DFT results

Compound; Symmetry; Functional; Result
Rb2LiBi; Cmcm; HSE06; distance from bismuth to the furthest atom in its first coordination sphere 2.752 Å
SrSnSe2; R-3m; r²SCAN; calculated minimum vertical band gap 1.367 eV